- a-InGaZnO4 at a low density of 4.75 g/cm³, O atom (bonded to 1 In, 1 Ga and 1 Zn; 3.97 Å from the defect) at an O vacancy holding two H (charge 0; as two H on metals; the missing O was bonded to 1 Ga and 2 Zn; nearest metals Ga at 1.8 Å, Zn at 2.0 Å, Zn at 2.8 Å, In at 2.9 Å and Ga at 3.7 Å): r2SCAN (remark: such values missed their lab check; a learned potential made the glass) C_Q (e²qQ/h) of ¹⁷O 3.53 MHz, quadrupole asymmetry parameter η 0.86